We ran r2SCAN meta-GGA on a Ga atom (bonded to 4 O; 3.10 Å from the defect) at an O vacancy with one H 2.5 Å away (charge -1; as H on metal; the missing O was bonded to 1 In and 2 Zn; the metals nearest to the vacant site are Zn at 1.2 Å, In at 1.9 Å, Zn at 2.8 Å, Ga at 3.1 Å and Ga at 3.4 Å) in underdense amorphous InGaZnO4 of density 5.24 g/cm³ (remark: such values missed their lab check; a learned potential made the glass; metals trap two of the electrons, and in HSE06 such forms are almost never as stable as charge +1; the sign means little, as η is near 1) and found that its ⁷¹Ga quadrupolar coupling constant C_Q is 14.0 MHz and its electric-field-gradient (EFG) asymmetry η is 0.93. We ran HSE06 on r²SCAN geometries on a Ga atom (bonded to 5 O; 3.71 Å from the defect) at an O vacancy holding one H (charge +1; as H on metal; the missing O was bonded to 3 Ga; nearest metals Ga at 1.7 Å, Ga at 1.9 Å, Ga at 2.8 Å, Ga at 2.9 Å and Ga at 3.2 Å) in amorphous Ga2O3 (remark: such values missed their lab check; a learned potential made the glass) and found that its ⁷¹Ga quadrupolar coupling constant C_Q is 18.3 MHz. When a Ga atom (bonded to 4 O at 1.81 to 1.92 Å) in a-In–Ga–Zn–O with cation ratio In:Ga:Zn = 1:3:6 (quenched structure 5, no defects) is calculated with r2SCAN meta-GGA (remark: such values missed their lab check; a learned potential made the glass), the ⁷¹Ga quadrupolar coupling constant C_Q is -19.5 MHz and the electric-field-gradient (EFG) asymmetry η is 0.75. We ran HSE06 on r²SCAN geometries on a Ga atom (bonded to 4 O at 1.79 to 1.95 Å) in a-In–Ga–Zn–O with cation ratio In:Ga:Zn = 5:1:6 (quenched structure 6, no defects) (remark: such values missed their lab check; a learned potential made the glass) and found that its ⁷¹Ga quadrupolar coupling constant C_Q is 22.1 MHz.